DFT results

| Formula | System | Method | Result |
|---|---|---|---|
| CsCl-type ZnMn | -1.6% biaxial strain in the (001) plane | r2SCAN | magnetic moment 0.00 μB per atom |
| NbS2 (niobium disulfide) | freestanding sheet | PBE | WF 6.10 eV |